formula & symmetry & system & functional & remark & net magnetization [μ_B/atom] \\
\hline
Rh2Ni & P-3m1, #164 & - & DFT-HSE06 & - & 0.44 \\
LuSc5IrO12 & P1 & - & mBEEF & - & 0.16 \\
Mg2NiBr6 & C2/m, #12 & free-standing 2D crystal, 2 layers & HSE06+D3 & - & 0.22 \\
Cr2Rh5 & C2/c, #15 & (001) surface, 13.5 Å film & DFT-r2SCAN & doubtful & 0.47 \\
Fe7Ni3 & C2/m, #12 & (100) surface, 18.8 Å film & DFT-r2SCAN & - & 2.14 \\
CaMgV4O10 & Amm2, #38 & - & r2SCAN+D3(BJ) & - & 0.25 \\
ReCr2O6 & P4_2/mnm, #136 & (001) surface, 9.0 Å film & vdW-DF-C09 & - & 0.72 \\
NiCu & R-3m & (10-11) surface, 8.5 Å film & DFT-r2SCAN & - & 0.35 \\